DFT (PBE) predicts that Fe3PbSn (space group R-3m) has a ΔEf of 0.14 eV/atom.
DFT (PBE) predicts that HgBe3S3Se (space group P3m1) has an electron effective mass m* of 0.30 mₑ.